With r²SCAN, we obtain for ZrMn2 (space group P63/mmc) an electronic density of states at the Fermi level N(EF) of 0.49 per eV per atom.
Calculations on Mg2HfZrN4 (space group P2/m) with r²SCAN yield a DOS effective mass md* of the conduction band of 0.92 m0, a CB effective density of states at 300 K of 2.2e+19 cm⁻³, an energy separation between the two lowest conduction bands of 0.00 eV, an effective hole mass of 0.87 m0, a valence band DOS mass of 2.0 m0 and a NV (300 K) of 7.2e+19 cm⁻³.